La<sub>6</sub>SbAs<sub>3</sub>Se<sub>2</sub> in C2/m by r²SCAN+rVV10 => minimum lanthanum–arsenic bond distance d<sub>min</sub> 3.03 Å, minimum lanthanum–selenium bond distance d<sub>min</sub> 3.13 Å, minimum lanthanum–antimony bond distance d<sub>min</sub> 3.18 Å